Simulation summary

amorphous InGaZnO4, O atom (bonded to 2 In and 2 Zn; 2.78 Å from the defect) at interstitial H (charge -1; as H on metal; nearest metals In at 2.1 Å, In at 2.1 Å, Zn at 2.7 Å, Ga at 2.7 Å and In at 2.7 Å) | r2SCAN (remark: not checked against measurements; a learned potential made the glass; usually not the lowest form at this charge; without the cell's charged background, about 0.2 eV higher per unit of positive charge; with the core hole its sign may differ) | initial-state O 1s core-level shift (CLS) from the mean O binding energy in the defect-free film: -0.01 eV | O 1s binding energy shift without final-state effects, relative to the same atom in the absence of the defect: -0.08 eV